Crystal; Space group; Method; Remark; Energy difference ΔE with respect to the I4mm phase [meV per atom]
Ga1 Mg1 Pt1; P-6m2, #187; WC; doubtful: it includes the strain energy of another functional's geometry; -28.09